First-principles data

crystal  symmetry  system  method  remark  result  lab value
(001) MnAu2Sn6 surface  Immm  slab thickness = 21.4 Å  optB88-vdW  -  density of states within about 0.2 eV of the Fermi energy 0.496 states/eV per atom; spin polarization around the Fermi energy -23.23 %; largest local spin magnetic moment μ_spin 2.894 μ_B  -
Ca2Pd4InSn  P-3m1  (10-10) surface, 7.9 Å film  r²SCAN  doubtful  density of states within about 0.2 eV of the Fermi energy 0.464 states/eV per atom  -
(10-11) Yb5Si3 surface  P6_3/mcm  slab thickness = 11.9 Å  HSE  -  density of states within about 0.2 eV of the Fermi energy 0.445 states/eV per atom  -
HfTi2Se  -  (110) slab, thickness: approx. 10 Å, indexing: ordered cell  HSE  -  density of states within about 0.2 eV of the Fermi energy 0.417 states/eV per atom  -
(001) HfZr5In6 surface  Immm  slab thickness = 19.8 Å  GGA-PBEsol  -  density of states within about 0.2 eV of the Fermi energy 0.756 states/eV per atom  -
WVS4  Cm  -  rev-vdW-DF2  -  density of states within about 0.2 eV of the Fermi energy 0.507 states/eV per atom  -
(10-11) Mo6Ni7 surface  R-3m  slab thickness = 4.0 Å  r2SCAN+rVV10  -  density of states within about 0.2 eV of the Fermi energy 1.113 states/eV per atom  -
(001) Nb2Al3 surface  C2/m  slab thickness = 14.3 Å  GGA-PBEsol  -  density of states within about 0.2 eV of the Fermi energy 0.758 states/eV per atom  -
MnFe2Co  -  (11-20) film, about 7 Å thick, with Pd for the outermost Mn  GGA-PBEsol  doubtful  density of states within about 0.2 eV of the Fermi energy 1.234 states/eV per atom; spin polarization around the Fermi energy -10.65 %; largest local spin magnetic moment μ_spin 2.755 μ_B  -
TaW4Mo4  -  (100) film, about 10 Å thick (on the ordered crystal's own axes), with Cr for the outermost Mo  r²SCAN  -  density of states within about 0.2 eV of the Fermi energy 0.738 states/eV per atom; spin polarization around the Fermi energy 4.44 %; largest local spin magnetic moment μ_spin 3.364 μ_B  -
HfPt2Cu  -  (100) slab, ~8 Å thick ({110} of the parent tetragonal lattice), outermost Cu replaced by Ag  optB88-vdW  -  density of states within about 0.2 eV of the Fermi energy 0.782 states/eV per atom  -
La2RhPtP2  P-6m2  -  GGA-PBEsol  -  density of states within about 0.2 eV of the Fermi energy 0.352 states/eV per atom; G_Hill 44.65 GPa; VRH Young's modulus 119.9 GPa; C11 218.1 GPa; C12 139.0 GPa; C13 75.71 GPa  -
hcp Ni  P6_3/mmc  -  r²SCAN  -  density of states within about 0.2 eV of the Fermi energy 1.631 states/eV per atom; average Fermi velocity 2.413 10⁵ m/s; spin polarization around the Fermi energy -82.41 %; largest local spin magnetic moment μ_spin 0.747 μ_B  Ni (fcc, Fm-3m): ordered moment 0.6 μB (for Ni, 0 K, neutron diffraction)
(100) Ta3Al2 surface  P4/mbm  slab thickness = 13.8 Å  HSE  -  density of states within about 0.2 eV of the Fermi energy 0.411 states/eV per atom  -
(010) Ta2W4Mo surface  Cm  slab thickness = 6.7 Å  GGA-PBEsol  -  density of states within about 0.2 eV of the Fermi energy 0.985 states/eV per atom  -
(11-20) Ag2CuAl2 surface  R3m  slab thickness = 7.1 Å  HISS  -  density of states within about 0.2 eV of the Fermi energy 0.279 states/eV per atom  -
(101) Ta5Nb4Ru surface  P4/mmm  slab thickness = 9.5 Å  r²SCAN  -  density of states within about 0.2 eV of the Fermi energy 0.945 states/eV per atom  -
(100) PtPd6Au2 surface  C2/m  slab thickness = 12.5 Å  GGA-PBEsol  -  density of states within about 0.2 eV of the Fermi energy 1.632 states/eV per atom  -
Sn2Se3  R-3m  isolated sheet, 2L  HISS  -  density of states within about 0.2 eV of the Fermi energy 0.268 states/eV per atom  -
Sr3Co2O4Cl2  -  (101) slab, thickness ~8 Å, Fe replacing the outermost Co atoms  GGA-PBEsol  -  density of states within about 0.2 eV of the Fermi energy 0.277 states/eV per atom; spin polarization around the Fermi energy -77.38 %; largest local spin magnetic moment μ_spin 3.059 μ_B  -
LaRh2Zn5  Immm  -  HSEsol  -  density of states within about 0.2 eV of the Fermi energy 0.365 states/eV per atom  -
(001) W2Cr surface  I4/mmm  slab thickness = 13.7 Å  HSEsol  -  density of states within about 0.2 eV of the Fermi energy 0.627 states/eV per atom  -
Fe3Ni  R-3m  (0001) surface, 4.8 Å film  r2SCAN+rVV10  -  density of states within about 0.2 eV of the Fermi energy 0.771 states/eV per atom; spin polarization around the Fermi energy -65.64 %; largest local spin magnetic moment μ_spin 3.134 μ_B  -
Pt2Pd7  P-31m  -  TM  -  density of states within about 0.2 eV of the Fermi energy 2.079 states/eV per atom  -
(11-20) Ru2Ir2Co surface  R3m  slab thickness = 9.3 Å  r²SCAN  -  density of states within about 0.2 eV of the Fermi energy 1.083 states/eV per atom; spin polarization around the Fermi energy -2.72 %; largest local spin magnetic moment μ_spin 2.101 μ_B  -
MoRuAl4  Cmmm  (010) surface, 8.5 Å film  LDA (VWN)  -  density of states within about 0.2 eV of the Fermi energy 0.280 states/eV per atom  -
(0001) Ba6Sr8Ni surface  R-3  slab thickness = 13.9 Å  HSE  -  density of states within about 0.2 eV of the Fermi energy 0.971 states/eV per atom  -
(110) ordered Ta2W0.5Mo0.5 surface  P4/mmm  slab thickness = 4.5 Å  HSE12s+SOC  doubtful  density of states within about 0.2 eV of the Fermi energy 0.832 states/eV per atom  -
(110) VW2Cr3 surface  P4/mmm  slab thickness = 8.4 Å  r²SCAN  -  density of states within about 0.2 eV of the Fermi energy 0.823 states/eV per atom  -
Ta3Nb8  C2/m  (001) surface, 6.2 Å film  HSE12  -  density of states within about 0.2 eV of the Fermi energy 0.680 states/eV per atom  -
(110) Ca3AgIn2 surface  P4/mmm  slab thickness = 7.8 Å  rev-vdW-DF2  doubtful  density of states within about 0.2 eV of the Fermi energy 0.646 states/eV per atom  -
CoNiCu2  P3m1  -  N12  -  density of states within about 0.2 eV of the Fermi energy 0.917 states/eV per atom; average Fermi velocity 3.039 10⁵ m/s; spin polarization around the Fermi energy -63.57 %; largest local spin magnetic moment μ_spin 1.507 μ_B  -